Simulation summary

formula, system, method, remark, result
CH3CH(CH3)NCCHNC(CH3)CH3 adsorbed on Co/Si-terminated CoSi(100), -, detailed balance with unit sticking on optB88-vdW//rev-vdW-DF2, the same calculation in rev-vdW-DF2 missed its lab check on binding energies, log10 of the desorption rate constant in s⁻¹ (200 °C) -15.5; log10 of the desorption rate constant in s⁻¹ (300 °C) -9.0; log10 of the desorption rate constant in s⁻¹ (400 °C) -4.5
gas-phase reaction Al(CH3)2F → Al(CH2)F + CH4, -, PBE0-D3(BJ), -, magnitude of the transition state's imaginary frequency 1230 cm-1; C-H distance in the transition state (breaking bond) 1.681 Å; Al-C distance in the transition state (breaking bond) 2.167 Å; C-H distance in the transition state (forming bond) 1.332 Å
Ta((CH3)3CN)(HN(CH3)2)(N(CH3)2)2(NH2) adsorbed on N-terminated ε-TaN(10-11), -, optB88-vdW//rev-vdW-DF2, the same calculation in rev-vdW-DF2 missed its lab check, "formation energy (against Ta(s), CH4(g), NH3(g) and H2(g)) 2.33 eV"
gaseous GaHMeCl, name: chlorohydrido(methyl)gallium, binary-encounter-Bethe (BEB) theory on Hartree-Fock orbitals with an ωB97M-V threshold, not checked against measurements, total electron-impact ionization cross section at 100 eV 9.09 Å²; total electron-impact ionization cross section at 200 eV 7.24 Å²; total electron-impact ionization cross section at 500 eV 4.37 Å²; total electron-impact ionization cross section at 1000 eV 2.72 Å²
gas-phase dissociation ZnCpMe⁺ (rearranged) → ZnMe + Cp⁺, -, ωB97M-V//ωB97X-D3(BJ), not checked against measurements, dissociation energy at 0 K 3.25 eV
SnO2 (P42/mnm) with Mo on 4.17% of the Sn sites (1.1×10²¹ cm⁻³), "periodic array of neutral dopants, at the undoped r2SCAN lattice, no spin-orbit coupling", LAK on r2SCAN geometries, not checked against measurements, magnetic moment per dopant 2 μB; magnetic moment on Mo 1.70 μB; magnetic moment on Mo's neighbors 0.03 μB
a free-standing (101) film of 5 cation layers cut from tetragonal (P42/nmc) Hf0.5Zr0.5O2, "indexed on a 3.6 × 3.6 × 5.2 Å cell, Hf and Zr in alternate planes, with 4 HF taken up on each face per 45 Å² cell", one-shot HSE06 on r2SCAN+rVV10 orbitals and geometries, not checked against measurements; it may have no barrier to the lower form; sensitive to the arrangement of H; only metastable, "change in ionisation energy from the bare film (from the bulk band edge, mean of both faces) -0.34 eV"
A-type La2O3, "O self-interstitial (O_{i}), defect charge +1, electron spin 1/2, point symmetry close to Ci", DD-PBE0 on HSE06 geometries, this charge is never the stable one, net spin on all the La atoms 0.01 electrons; net spin on all the O atoms 0.98 electrons